At the harmonic transition-state theory on optB88-vdW//rev-vdW-DF2 level, the reaction WH2Cp2* → WH2(cyclo[CCHCHCHCH])(Cp)* + H* on W(110) (remark: the same calculation in rev-vdW-DF2 missed its lab check on barriers; an adsorbate's ring lies on the surface, and has nearly left its metal; it probably has a faster way to split) shows a log10 of the forward rate constant in s⁻¹ (200 °C) of 6.4, a log10 of the forward rate constant in s⁻¹ (300 °C) of 7.7, a log10 of the forward rate constant in s⁻¹ (400 °C) of 8.6 and a log10 of the backward rate constant in s⁻¹ (300 °C, per site at unit coverages) of -0.2.
According to RPBE on r2SCAN geometries, Mo$_\text{Si}$ in orthorhombic RhSi in Pnma (Δμ$_i$ ≤ 0 and vacancy E$_f$ ≥ 0 as the only bounds on the rich limits, no limits from other compounds) (remark: not checked against measurements) has a solution energy (Rh-rich, Mo from bulk Mo) of 1.78 eV and a solution energy (Si-rich, Mo from bulk Mo) of 3.36 eV.
According to LAK on r2SCAN geometries, a Ga atom (bonded to 4 O; 2.88 Å from the defect) at interstitial H (charge -1; as H on metal; nearest metals Ga at 1.6 Å, In at 1.9 Å, Ga at 2.9 Å, Ga at 3.3 Å and In at 3.6 Å) in indium gallium oxide (amorphous, 1 In per 2 Ga) (remark: such values missed their lab check; a learned potential made the glass; usually not the lowest form at this charge) has a quadrupole coupling C_Q of ⁷¹Ga of -17.1 MHz.
According to ωB97X-D3(BJ), the oxidative addition reaction Ir(CH$_2$CHCH$_2$)(CO)$_2$ + HI → IrH(CH$_2$CHCH$_2$)I(CO)$_2$ in the gas phase (remark: the path may end in a higher isomer of the product) has a Hirshfeld charge on the Ir in the product of 0.12 e.